DFT results

Task: estimate the r2SCAN on HSE06 geometries result for the C–N complex (C$_\text{O}$–N$_\text{O}$) in monoclinic zirconia (charge 0, spin 1/2, on the O site with 4 Zr at a mean 2.21 Å and the O site with 3 Zr at a mean 2.09 Å, about C1 symmetry, nucleus: N with 1 C at 1.41 Å and 3 Zr at 2.11 to 2.56 Å, part of the defect and with the most spin) (remark: this charge is never the stable one; in a test radical the isotropic part was over 25% off the all-electron value).
Answer: a$_{iso}$(¹⁴N) 23.3 MHz and dipolar hyperfine coupling T of ¹⁴N (A∥ = A$_{iso}$ + 2T) 17.2 MHz

Task: estimate the DFT-r2SCAN result for carbon on the silicon site near the SiO$_2$/Si$_3$N$_4$ interface (1.8 Å from interface 2 in a-SiO$_2$, coordinated by 1 N and 3 O) (remark: one site in one model; includes a wider rearrangement of the stack; its depth differs with its charge; the same calculation in HSE06 missed its lab check).
Answer: effective electron correlation energy, U_eff, of the defect in charge state -1 -3.07 eV

Task: estimate the PW6B95-D3(BJ)//ωB97X-D3(BJ) result for the gas-phase abstraction SiH(N(CH3)2)3 + O → SiH(N(CH2)(CH3))(N(CH3)2)2 + OH.
Answer: ΔH of reaction at 298 K -52.6 kJ/mol

Q: What does harmonic transition-state theory on rev-vdW-DF2 give for decomposition of adsorbed HCOOH to adsorbed HCO and adsorbed OH on Rh(111) with 9.9 preadsorbed F atoms per nm² (surface cell area 1.01 nm²) (remark: this method missed its lab check on clean surfaces' barriers; the layer rearranges into a higher form than its reference, and a lower one may exist)?
A: The log10 of the forward rate coefficient in s⁻¹ at 200 °C is -7.3, the log10 of the forward rate coefficient in s⁻¹ at 300 °C is -3.7, the log10 of the forward rate coefficient in s⁻¹ at 400 °C is -1.2, the log10 of the site-normalized backward rate constant in s⁻¹ at unit coverages, 300 °C is 6.1 and the log10 of the reactive sticking coefficient at 300 °C, neglecting site blocking by the layer is -8.8.

Task: estimate the r2SCAN+rVV10 result for Sc,Mo-codoped polar orthorhombic HfO$_2$ (Pca2₁) with 6.25% Sc and 3.12% Mo on the cation sites (stress-free, one Hf$_{29}$Sc$_2$MoO$_{64}$ SQS, monodomain, 1 = long axis, 3 = polarization direction with fluorite as the nonpolar reference) (remark: not checked against measurements).
Answer: elastic constant C$_{44}$ 95 GPa, elastic constant C$_{55}$ 94 GPa and elastic constant C$_{66}$ 135 GPa

Q: What does optB86b-vdW on r2SCAN geometries give for vacancy-assisted Sc migration in trigonal Ni$_2$Al$_3$ [P-3m1] (from Sc_Ni plus V_Ni, ground-state pair has Sc moved to the Al sublattice, rich-limit chemical potentials from the elements or vanishing vacancy formation energy, competing compounds neglected) (remark: the same calculation in r2SCAN missed its lab check; may not be converged with the cell's size; an upper bound; diffusion in real samples may be far faster)?
A: The E$_a$ for diffusion, equilibrium c$_v$, Ni-rich is 2.81 eV and the E$_a$ for diffusion, equilibrium c$_v$, Al-rich is 1.26 eV.

Task: estimate the LC-ωPBE-D3(BJ)/SMD//B3LYP-D4 with no outer waters result for the aqueous conversion of [Cd(C2H8N2)2(H2O)2]²⁺ (distorted octahedral, singlet, ligand bound by 4 amine N) to [Cd(C2H8N2)2(H2O)]²⁺ (trigonal bipyramidal, singlet, ligand bound by 4 amine N) (balanced by liquid water; ligand, in any protonation state: ethylenediamine) (remark: not checked against measurements).
Answer: standard free energy change ΔG° at 25 °C -3.1 kJ/mol

Q: What does DFT-r2SCAN give for the fcc Ir(111) / Mo-terminated A15 Mo3Si(001) junction (bottom layer named first, 15:4 surface-cell coincidence, residual strain ≤ 1.1%, close-packed rows at 14° to those of the preceding crystal) (remark: an idealized interface; the two crystals' first layers interlock)?
A: The Ir–Mo$_3$Si interlayer spacing (Ir bottom, Mo$_3$Si top) is 0.14 Å.

Q: What does PBEsol ΔSCF on r2SCAN+rVV10 geometries give for a C atom (bonded to O and 2 C) of intact adsorbed acetylacetone (enol) on clean Pt(111) (adsorbed at a surface density of 0.94 × 10¹⁴ per cm²) (remark: its lab check passed, but had no case like this)?
A: The binding energy of the C 1s photoemission line (zero at the Fermi level, calibrated using one measured line) is 285.79 eV.

Task: estimate the TASK on r2SCAN+rVV10 geometries result for the Pt(111)/w-AlN(0001)/Pt(111) capacitor in short circuit (8 cation planes thick, fcc Pt strained to fit the film, single domain, with 1/3 F added for each outermost cation at its top interface, at the top electrode) (remark: the same calculation in r2SCAN+rVV10 missed its lab check; an electrode reconstructed; an interface reacted; includes any change in the interface's bonding).
Answer: change in electron Schottky barrier height on polarization reversal (P away from minus toward the electrode) 0.22 eV

Task: estimate the rev-vdW-DF2 on r2SCAN+rVV10 geometries result for the reaction P=O + H2 → P(H)-OH of one molecule with one P=O bond in phosphosilicate glass with one P to eight Si (modelled as Si32P4O74) (at one 1.45 Å bond picked as typical, with the attacked P bonded to O at 1.45, O at 1.57, O at 1.57 and O at 1.58 Å, and the double bond's O to 1 P) (remark: the same calculation in r2SCAN+rVV10 missed its lab check on reaction energies; the glass is a bond-switching model).
Answer: ΔE$_{rxn}$ (vs. free molecule + empty glass, negative = favourable) 0.76 eV

Task: estimate the DFT-r2SCAN result for the Al–Te complex (Al$_\text{Si}$–Te$_\text{Si}$) in Si (silicon) (most favourable atomic arrangement for each defect charge).
Answer: relaxation volume in charge state +1 with the Fermi level at the valence band maximum 17.8 Å³, relaxation volume in charge state +1 with the Fermi level at the conduction band minimum 15.0 Å³, ∂E^f/∂ε$_{biax}$, (001) plane, tensile ε > 0, q = +1, E$_F$ = VBM -136 meV/%, minimum ∂E$_{form}$/∂ε over orientations, uniaxial tension along [110] with lateral relaxation, charge state +1, Fermi level at E$_v$ -70 meV/% and maximum strain derivative of the defect formation energy over orientations, uniaxial tension along [110], charge state +1, Fermi level at the VBM -58 meV/%

Task: estimate the r2SCAN+rVV10 result for an individual Zr atom on the (110) surface of Nb.
Answer: nearest Nb neighbor distance in the transition-state geometry of the most favorable hop 2.61 Å, saddle-point height over the outermost atom of the clean surface, lowest-energy hopping path 2.02 Å, net Bader charge at the saddle point of the lowest-energy hopping path 0.44 e and Hirshfeld spin moment (absolute value) of the diffusing adatom at the top of the lowest hopping barrier 0.79 μB

Q: What does RPBE ΔSCF on r2SCAN+rVV10 geometries give for an O atom (in CH2O; bonded to C, and to 3 Co of the surface) of the adsorbed product of the step OMe* → H2C=O* + H* (earlier: OMe is adsorbed alone) on clean Co(0001) (adsorbed at a surface density of 1.19 × 10¹⁴ per cm²) (remark: not checked against measurements; the product may have lower forms)?
A: The core-level O 1s binding-energy shift (relative to O bonded to H and C in gaseous MeOH, after adding the adsorbate-free surface's work function) is -2.95 eV.

Q: What does DFT-r2SCAN give for the Sc–Sc complex (Sc$_\text{Ti}$–Sc$_\text{Ti}$) in tetragonal strontium titanate [I4/mcm] (charge 0, atom: Sc with 6 O at 2.02 to 2.09 Å, part of the defect)?
A: The ground-state Bader charge of Sc is 2.05 e.

Q: What does r2SCAN+rVV10//rev-vdW-DF2 give for SiH$_3$CH$_3$* → SiH$_2$CH$_3$* + H* on Co/Si-terminated CoSi(100) with 2.6 acac per nm² (1.56 nm² cell, acac: acetylacetonate) (remark: the same calculation in rev-vdW-DF2 missed its lab check on clean surfaces' barriers; the slab's lower magnetic state isn't used; it binds differently on the clean surface; the clean surface's cell may differ in width)?
A: The transition-state energy relative to that on the clean surface, both referenced to the gas phase is 0.91 eV.

Task: estimate the HSE06 ΔSCF result for an added O atom (bonded to 2 Si at 1.61 to 1.65 Å with an angle of 138°; 0.7 Å into the Si from the interface) at interstitial O (charge 0; 0.7 Å into the Si from the interface) in a stack of (110)Si/SiO$_2$ structure (remark: atoms' shifts narrowly missed their lab check; one small model of the interface; includes this model's interface dipole).
Answer: ΔBE(O 1s) vs. the interior mean of defect-free amorphous SiO$_2$ -1.52 eV

Q: What does optB86b-vdW on r2SCAN geometries give for Rh on the Ti site in hexagonal Ti$_2$AlC [P6$_3$/mmc] (remark: not checked against measurements)?
A: The dissolution energy of Rh with elemental bulk Rh and Ti as reference states is 1.32 eV.

Q: What does DFT-r2SCAN give for O-doped wurtzite AlN with O on 6.25% of anion sites and charge-compensating vacancies on 2.08% of cation sites ((0001) film at +1% biaxial strain, Al47N45O3 cell, uniform polarization reversal through the layered hexagonal structure) (remark: not checked against measurements)?
A: The energy barrier for polarization reversal is 336.7 meV per formula unit and the energy of the switched state relative to the initial state, with the dopant sites unchanged is 0.0 meV per formula unit.

Task: estimate the r2SCAN+rVV10 result for interstitial Mo in Al2SbAs [P-4m2] (an ordered alloy).
Answer: nearest-neighbor Mo-Al distance (charge state +2) 2.71 Å, nearest-neighbor Mo-Al distance (charge state +1) 2.66 Å and nearest-neighbor Mo-Al distance (charge state 0) 2.64 Å

Q: What does DFT-PBEsol give for adsorbed atomic Cl on the (110) surface of NiAl [Pm-3m] (unreconstructed, with the step along [1-11], on the vicinal (5 4 -1) surface with terraces 10.5 Å wide, one Cl per 9.9 Å of step, with Cl at the step, bonded to 1 Al of the step's edge and 1 Ni of the step's edge) (remark: converged only to about 0.04 eV)?
A: The ΔWF from the clean surface, lower of its 2 distinct values is 0.10 eV and the work-function change relative to the clean surface, higher of 2 distinct values is 0.14 eV.

Q: What does r2SCAN+rVV10 give for the etch step *InF4 + *O + HF(g) + H2O(g) → *InF4-F + *O-H + H2O(g) (HF splitting its H-F bond over InF4 and O, with H2O as the proton's relay) on fluorinated (111) surface of bixbyite In$_2$O$_3$ (10.1 F per nm²) (1.78 nm² surface cell) (remark: other bonds change too; the surface has many forms, and lower ones may exist; charges from the smooth valence density)?
A: The Bader charge on the reacting In in the TS is 2.07 e and the Bader charge on the reacting F in the TS is -0.73 e.

Task: estimate the r2SCAN with HSE06 band edges result for Ce on Al's site in InAl3P4 [P-43m] (an ordered alloy) (remark: less sure for a partly filled d or f shell; the host's gap may be too narrow; not checked against measurements).
Answer: transition level ε(1+/0) measured from the VBM 0.57 eV and donor ionization energy (1+/0) 1.83 eV

Task: estimate the HSE06 on r2SCAN geometries result for an O atom (bonded to 3 Zn at 1.91 to 1.95 Å) in amorphous indium-zinc oxide (1:1 In:Zn) (pristine, quenched model 5) (remark: such values missed their lab check; a learned potential made the glass).
Answer: ¹⁷O QCC (C_Q) -4.01 MHz

Task: estimate the HSE06 on r2SCAN geometries result for a Zn atom (bonded to 4 O; 2.76 Å from the defect) at interstitial H (charge -1; as a hydroxyl; nearest metals In at 2.4 Å, In at 2.6 Å, Zn at 2.6 Å, Zn at 2.8 Å and Ga at 2.9 Å) in amorphous InGaZnO$_4$ quenched at 270 K/ps (remark: such values missed their lab check; a learned potential made the glass; it may ionize in a larger cell; metals trap two of the electrons, and in HSE06 such forms are almost never as stable as charge +1; includes a lasting rearrangement of the glass).
Answer: ⁶⁷Zn NQCC (C_Q) -29.6 MHz

Task: estimate the r2SCAN ΔSCF result for an O atom (neighbours Ga at 1.89 Å (which has 4 O), Ga at 1.92 Å (4 O), Ga at 1.93 Å (5 O); 2.17 Å from the defect) at an O vacancy holding one H (charge +1; as H on metal; the missing O was bonded to 3 Ga; nearest metals Ga at 1.9 Å, Ga at 2.0 Å, Ga at 2.4 Å, Ga at 2.8 Å and Ga at 3.6 Å) in a-Ga$_2$O$_3$ (remark: not checked against measurements; a learned potential made the glass; without the cell's charged background, about 0.2 eV higher per unit of positive charge).
Answer: O 1s core-level shift (CLS) from the mean O binding energy in the pristine film 0.33 eV

Q: What does LAK on r2SCAN geometries give for an O atom (bonded to 3 In and 1 Zn; 3.69 Å from the defect) at an O vacancy with one H 3.6 Å away (charge -1; as H on metal; the missing O was bonded to 2 In and 1 Zn; the metals nearest to the vacant site are In at 1.6 Å, In at 2.1 Å, In at 2.2 Å, Zn at 2.6 Å and Zn at 3.1 Å) in amorphous phase of In-Ga-Zn-O with 3:1:1 cation stoichiometry (remark: such values missed their lab check; a learned potential made the glass; it may ionize in a larger cell; metals trap two of the electrons, and in HSE06 such forms are almost never as stable as charge +1)?
A: The ¹⁷O QCC (C_Q) is 2.80 MHz.

Q: What does DFT-HSE06 give for the Mg–N complex (Mg$_\text{Al}$–N$_\text{O}$) in theta-alumina (charge +1, spin 1/2, on the O site with 3 Al at a mean 1.83 Å and the Al site with 6 O at a mean 1.93 Å, about C1 symmetry, nucleus: O with 1 N at 1.38 Å and 2 Al at 1.86 to 2.23 Å, 1.38 Å from the atom with the most spin)?
A: The p-orbital spin population in the atom's PAW sphere is 0.153 electrons.

Task: estimate the HSE06-D3(BJ) on r2SCAN+rVV10 geometries result for one F atom on free-standing monolayer 1H-MoS2 with one S vacancy in the upper face (remark: r2SCAN+rVV10 missed the one such barrier measured; bonds of the sheet break open; the atom probably desorbs more easily than it passes; partly strain, at r2SCAN+rVV10's lattice constant).
Answer: ΔE‡ for passage from above, landing-site reference 6.01 eV and penetration barrier from the landing site, approaching from below 3.72 eV

Q: What does DFT-r2SCAN give for the Al PKA in cubic AlAs (aluminum arsenide) [F-43m] (PKA coordinated by 4 As, 144-atom supercell, 0 K, recoil about 3° off [110] and 38° from the direction to a bonded neighbor, impact parameter 0.2 Å with the Al atom 4.0 Å ahead, single trajectory, PKA energy 11.9 eV) (remark: not checked against measurements)?
A: The excess energy of the relaxed damaged cell over the undamaged cell is 5.43 eV.

Task: estimate the DFT-HSE06 result for Ti in an interstitial position in monoclinic hafnium oxide (remark: a lower state may be missing; less sure for a partly filled d or f shell; a charge may not be stable; the host's gap may be too narrow; this method missed its lab check).
Answer: transition level ε(1-/2-) measured down from the CBM 0.21 eV

Q: What does DFT-r2SCAN give for an O atom (bonded to 3 In and 1 Ga; 2.41 Å from the defect) at an O vacancy (charge 0; the missing O was bonded to 3 In and 1 Ga; nearest metals Ga at 1.6 Å, In at 2.0 Å, In at 2.6 Å, In at 2.6 Å and In at 3.6 Å) in amorphous phase of In-Ga-Zn-O with 3:2:1 cation stoichiometry (remark: such values missed their lab check; a learned potential made the glass)?
A: The ¹⁷O QCC (C_Q) is -3.55 MHz and the η$_Q$ is 0.86.